Calculated properties

[r²SCAN] bixbyite Y2O3, B at an interstitial site (remark: this charge state isn't settled): Q_Bader(B), q = +3 = 2.39 e, Q_Bader(B), q = +1 = 1.00 e, Q_Bader(B), q = 0 = 0.50 e, Q_Bader(B), q = -1 = 0.01 e
[r²SCAN] monoclinic HfO2 [P21/c], B on O's site, on the 4e site with 3 Hf + 1 O neighbours at a mean 2.19 Å: Q_Bader(B), q = -3 = -1.82 e
[r²SCAN] orthorhombic ZrO2 (zirconium oxide) [Pca2_1, orthorhombic], substitutional B on the O site, Wyckoff 4a site, coordinated by 4 Zr and 3 O, mean neighbour distance 2.35 Å: Q_Bader(B), q = +3 = 1.37 e, Q_Bader(B), q = +1 = 0.35 e, Q_Bader(B), q = -3 = -1.60 e
[r2SCAN+rVV10] H-covered (11-20) face of 4H-SiC, neutral B atom on Si's site, 1.07 nm² surface cell (remark: includes a rearrangement of the surface): Bader charge of the B atom (in the second atomic layer) = 1.90 e
[r²SCAN] rhombohedral ZnInGaO4 (zinc indium gallium oxide) [R3m, rhombohedral], substitutional B on the Zn site: Q_Bader(B), q = +1 = 2.40 e
[r²SCAN] ferroelectric TaLiO3, substitutional B on the O site: Q_Bader(B), q = +5 = 2.42 e, Q_Bader(B), q = +3 = 1.24 e
[r²SCAN] normal spinel Al2MgO4, substitutional B on the Mg site: Q_Bader(B), q = +1 = 2.40 e
[r2SCAN+rVV10] wurtzite CdSe [P6_3mc, hexagonal], substitutional B on the Se site (remark: this charge state isn't settled): Q_Bader(B), q = -1 = -0.55 e
[r²SCAN] sinoite (Si2ON2), B at an interstitial site: Q_Bader(B), q = -3 = -1.18 e
[r²SCAN] alpha-Si3N4 [P31c, trigonal], substitutional B on the Si site, Wyckoff position 6c, coordinated by 4 N at an average distance of 1.73 Å (remark: this charge state isn't settled): Q_Bader(B), q = +1 = 2.28 e
[r2SCAN+rVV10] 2H-MoS2, B at an interstitial site (remark: this charge state isn't settled): Q_Bader(B), q = -3 = 0.25 e
[r²SCAN] HfZrO4 [Cmmm], interstitial B: Q_Bader(B), q = +3 = 2.41 e, Q_Bader(B), q = -3 = -0.75 e, Q_Bader(B), q = -4 = -0.93 e, Q_Bader(B), q = -5 = -1.02 e